LAK on r2SCAN geometries predicts that a Ga atom (bonded to 6 O at 1.90 to 2.15 Å) in a-InGaZnO$_4$ (pristine structure from quench run 4) (remark: such values missed their lab check; a learned potential made the glass) has a C_Q (e²qQ/h) of ⁷¹Ga of -6.5 MHz.